Within r²SCAN, LuCu2O4 [I41/a] is found to have a highest phonon frequency of 665 cm-1, a mean phonon frequency of 349 cm-1, a Debye temperature of the mean phonon frequency of 670 K, a widest phonon gap of 0 cm-1, a zero point energy of 65.0 meV/atom and an isochoric specific heat at 298 K of 0.368 J/(g K). Holes in BaCa(BO3)F [Cm] was studied in HSE06 + spin-orbit coupling, where its Seebeck coefficient at 300 K (doping 1e+18 per cm³) equals 662 μV/K, its Seebeck coefficient at 300 K (doping 1e+19 per cm³) equals 464 μV/K, its Seebeck coefficient at 300 K (doping 1e+20 per cm³) equals 269 μV/K and its Seebeck coefficient at 300 K (doping 1e+21 per cm³) equals 89 μV/K. Within r2SCAN + spin-orbit coupling, negative charge carriers (e⁻) in AgSnF$_5$ [C2/c] is found to have a Seebeck coefficient at 600 K (doping 1e+18 per cm³) of -501 μV/K, a Seebeck coefficient at 600 K (doping 1e+19 per cm³) of -306 μV/K and a Seebeck coefficient at 600 K (doping 1e+20 per cm³) of -129 μV/K. Within HSE06 + spin-orbit coupling, holes in Ca4P6N12S [I-43m] is found to have a Seebeck coefficient at 900 K (doping 1e+18 per cm³) of 829 μV/K, a Seebeck coefficient at 900 K (doping 1e+19 per cm³) of 631 μV/K, a Seebeck coefficient at 900 K (doping 1e+20 per cm³) of 433 μV/K and a Seebeck coefficient at 900 K (doping 1e+21 per cm³) of 235 μV/K. Within r²SCAN, Co(IO$_3$)$_2$ [P2$_1$] is found to have a highest phonon frequency of 799 cm-1, a highest longitudinal phonon frequency at gamma of 799 cm-1, a mean phonon frequency of 334 cm-1, a Debye temperature of the mean phonon frequency of 640 K, a widest phonon gap of 215 cm-1 and a zero point energy of 62.1 meV/atom. PtSnS [Pca21] (at 600 K) was studied in r²SCAN, where its lattice thermal conductivity (a) equals 6.1 W/(m K), its lattice thermal conductivity (b) equals 5.3 W/(m K) and its lattice thermal conductivity (c) equals 7.0 W/(m K). Negative charge carriers (e⁻) in BaCaMgAsP [Cmc2$_1$] was studied in HSE06 + spin-orbit coupling, where its Seebeck coefficient at 600 K (doping 1e+18 per cm³) equals -486 μV/K, its Seebeck coefficient at 600 K (doping 1e+19 per cm³) equals -291 μV/K, its Seebeck coefficient at 600 K (doping 1e+20 per cm³) equals -123 μV/K and its Seebeck coefficient at 600 K (doping 1e+21 per cm³) equals -55 μV/K. NaBiO$_2$ [C2/c] was studied in r²SCAN, where its highest polar longitudinal frequency equals 589 cm-1.